SrMgZn2HF7 (No. 38) was studied in optB86b-vdW (remark: doubtful: it includes the strain energy of another functional's geometry), where its energy of mixing from SrMgZn2F8 and SrMgZn2H8 in the Cmmm structure equals -6.438 meV/atom.